DFT results

r²SCAN on HSE06 geometries gives a substitutional titanium impurity at the hafnium site in HfSiO4 (hafnium silicate) (I41/amd) (charge -2, spin 1, about Cs symmetry, nucleus: O with 1 Si at 1.60 Å, 1 Hf at 2.15 Å and 1 Ti at 2.19 Å, 2.19 Å from the atom with the most spin, mean of 2 alike) a quadrupole coupling eQVzz/h of ¹⁷O of -2.64 MHz and a net spin on the atom (in its Voronoi cell) of 0.023 electrons.